Within DFT-PBEsol, Pb3Sn2S2Se3 (R3m) (-1% biaxial strain in the (11-20) plane) is found to have a lowest optical phonon frequency at Γ (imaginary shown as negative) of 35.12 1/cm.
Ti3Mo5 (Amm2, #38) was studied in DFT-PBEsol, where its lowest optical phonon frequency at Γ (imaginary shown as negative) equals 136.0 1/cm, its electron-phonon mass enhancement parameter λ equals 0.701 and its electron mean free path at 300 K equals 3.520 nm.
SrLa2O2F4 (I4/mmm, #139) was studied in DFT-HSE06, where its lowest optical phonon frequency at Γ (imaginary shown as negative) equals -60.10 1/cm.
Within DFT-r2SCAN, PbBiO2F (P21/m, #11) (+0.75% uniaxial strain along [001]) is found to have a lowest optical phonon frequency at Γ (imaginary shown as negative) of 46.75 1/cm, an average high-frequency dielectric constant of 4.615 and a static refractive index n(0) averaged over directions of 2.148.
TlAuI2 (C2/m) (+0.5% uniaxial strain along [001]) was studied in DFT-r2SCAN, where its lowest optical phonon frequency at Γ (imaginary shown as negative) equals 26.88 1/cm, its average high-frequency dielectric constant equals 5.070 and its static refractive index n(0) averaged over directions equals 2.252.
NbW (Fd-3m, #227) was studied in DFT (LDA), where its lowest optical phonon frequency at Γ (imaginary shown as negative) equals 174.9 1/cm.
Ru3Cu2Al5 (P2/m) was studied in DFT-PBEsol, where its lowest optical phonon frequency at Γ (imaginary shown as negative) equals 124.4 1/cm, its electron-phonon mass enhancement parameter λ equals 0.175 and its electron mean free path at 300 K equals 19.79 nm.
LaYO2 (R-3m, #166) was studied in DFT-PBEsol, where its lowest optical phonon frequency at Γ (imaginary shown as negative) equals 93.80 1/cm.